quartz (SiO2) (P3221, No. 154), S–H defect pair (S_O–H_i), M_tot = 1 μ_B at q = 0, M_tot = 0 μ_B at q = -1, metastable state at q = -1 by DD-r2SCAN (remark: one charge is never the lowest (negative U); one vibration describes it poorly; such values missed their lab check) => Huang Rhys factor (charge 0, from the geometry of charge -1) 73, effective phonon energy (charge 0, along the 0/-1 configuration coordinate) 35 meV, Huang Rhys factor (charge -1, from the geometry of charge 0) 39, effective phonon energy (charge -1, along the 0/-1 configuration coordinate) 67 meV, emission width at 0 K (electron capture at charge 0) 0.58 eV, emission width at 0 K (hole capture at charge -1) 0.75 eV